{"formula": "clean InN(0001) with a 2×2 In-adatom reconstruction", "case": "neutral As atom on N's site, 1.30 nm² simulation cell", "xc": "RPBE//r²SCAN+rVV10", "remark": "r2SCAN+rVV10 missed its lab check; includes a rearrangement of the surface; its electronic state is in doubt", "E(layer 4) − E(layer 6) [eV]": -0.31}